With r2SCAN, we obtain for HgCr2S4 [Fd-3m] (remark: doubtful: it includes the strain energy of another functional's geometry) an E$_{form}$ of -0.8 eV/atom.
Calculations on ordered Hf$_{0.5}$Ti$_{0.5}$N [#160] with PET-MAD-S 1.6 (machine-learned potential) yield an E$_{form}$ of -1.7 eV/atom.
With PET-OMat-S (machine-learned potential), we obtain for InB$_{2}$N$_{3}$ [#8] (remark: doubtful: it includes the strain energy of another functional's geometry) an E$_{form}$ of -0.3 eV/atom.
Calculations on TaNbS4 [P-3m1] with PBE+D3(BJ) yield an E$_{form}$ of -1.2 eV/atom.
Calculations on ordered In$_{0.4}$Ga$_{0.6}$Sb$_{0.2}$As$_{0.8}$ [#160] with SCAN (remark: doubtful: it includes the strain energy of another functional's geometry) yield an E$_{form}$ of -0.3 eV/atom.
With PET-MAD-S 1.6 (machine-learned potential), we obtain for TiHfMoSi6 [P2] an E$_{form}$ of -0.4 eV/atom.
Calculations on AuCsO [#63] with PBE (remark: doubtful: it includes the strain energy of another functional's geometry) yield an E$_{form}$ of -0.8 eV/atom.
With WC, we obtain for PbGe$_{9}$ [#160] an E$_{form}$ of 0.1 eV/atom.
With r2SCAN, we obtain for Al$_{3}$B$_{5}$N$_{4}$P$_{4}$ [#8] (remark: doubtful: it includes the strain energy of another functional's geometry) an E$_{form}$ of -0.4 eV/atom.
With PBEsol, we obtain for PbGaAu$_{4}$ [#146] an E$_{form}$ of 0.0 eV/atom.
Calculations on ordered MnSe$_{0.25}$Te$_{0.75}$ [#187] with PBEsol (remark: not the ground state) yield an E$_{form}$ of 0.0 eV/atom.
Calculations on ordered Sr$_{0.5}$Ca$_{0.5}$F$_{2}$ [#123] with PBE+D3(BJ) (remark: doubtful: it includes the strain energy of another functional's geometry) yield an E$_{form}$ of -4.0 eV/atom.
Calculations on Re2Si [P63/mmc] with MACE-MPA-0 (machine-learned potential) yield an E$_{form}$ of 0.1 eV/atom.
With PBE+D4, we obtain for ordered In$_{0.5}$Ga$_{0.5}$Se$_{0.5}$Te$_{0.5}$ [#160] an E$_{form}$ of -0.4 eV/atom.
With WC, we obtain for NaLiAl2O4 [Pc] (remark: doubtful: it includes the strain energy of another functional's geometry) an E$_{form}$ of -2.7 eV/atom.
With PBEsol, we obtain for Sc2Hf3C4B [R3m] an E$_{form}$ of -0.6 eV/atom.
With WC, we obtain for ordered LuGa$_{0.5}$Al$_{0.5}$O$_{3}$ [#8] an E$_{form}$ of -3.0 eV/atom.
With PBEsol, we obtain for Cr$_{3}$Na$_{3}$GeO$_{8}$ [#10] an E$_{form}$ of -2.0 eV/atom.
Calculations on WZrYbO$_{6}$ [#99] with PBEsol yield an E$_{form}$ of -2.9 eV/atom.
With PET-OMat-S (machine-learned potential), we obtain for Pt2Cu3 [P63/mmc] an E$_{form}$ of 0.3 eV/atom.
Calculations on 2H-SiC [P63mc] (started as wurtzite) with PET-MAD-S 1.6 (machine-learned potential) (remark: doubtful: it includes the strain energy of another functional's geometry) yield an E$_{form}$ of -0.3 eV/atom. Experiment gives SiC (3C, F-43m) a formation enthalpy of -62.7 kJ/mol, or -0.325 eV/atom (298 K).
With PBEsol, we obtain for Au$_{3}$Li [#139] an E$_{form}$ of -0.3 eV/atom.
With PBEsol, we obtain for TaNbWC3 [Imm2] an E$_{form}$ of -0.4 eV/atom.
With r2SCAN, we obtain for AlGa$_{2}$BN$_{4}$ [#8] (remark: doubtful: it includes the strain energy of another functional's geometry) an E$_{form}$ of -0.5 eV/atom.